crystal	symmetry	system	method	remark	ΔEf [eV]
Si4GeSn3	Pmm2, no. 25	neutral Ge vacancy, 32-atom cell, μi = μi(pure element)	PBEsol	-	1.63
Y3Ru3Ga8	C2/m	neutral Ga interstitial, 28-atom cell, from the pure elements	r2SCAN	-	1.65
Sc2GaAlN4	Pm, no. 6	neutral Al-on-Sc antisite (site 1 of 2), 32-atom cell, μi = μi(pure element)	PBEsol	-	0.66
Zr2MnPt9	P4/mmm, no. 123	neutral N in an interstitial position, 24-atom cell, μi = μi(pure element)	r2SCAN	-	2.77
Ti7CN6	C2/m	neutral Ti vacancy (site 1 of 4), 42-atom cell, from the pure elements	MACE-MPA-0 (machine-learned potential)	-	4.45
MnCr2GeS6	R3, no. 146	neutral Cu in an interstitial position, 30-atom cell, μi = μi(pure element)	HSE06	doubtful: it includes the strain energy of another functional's geometry	0.44
PdF5	C2/c	neutral H interstitial, 36-atom cell, Pd-rich	TM	doubtful: it includes the strain energy of another functional's geometry	-2.91
Zr2Ti3C5	R-3m, no. 166	neutral Ti vacancy (site 2 of 2), 40-atom cell, μi = μi(pure element)	r2SCAN	-	9.68
PtPdF5	C2/c	neutral Cu interstitial, 28-atom cell, from the pure elements	PET-OMat-S (machine-learned potential)	-	-0.10
CaLa5S8	I-4, no. 82	neutral native S interstitial, 28-atom cell, μi = μi(pure element)	r2SCAN+SOC	doubtful: it includes the strain energy of another functional's geometry	0.38
HgZn3S3Te	Cm, no. 8	neutral S vacancy (site 3 of 3), 32-atom cell, μi = μi(pure element)	PBEsol	-	3.16
Zn4SeTe3	P-43m, no. 215	neutral native Te interstitial, 32-atom cell, μi = μi(pure element)	r2SCAN	-	2.44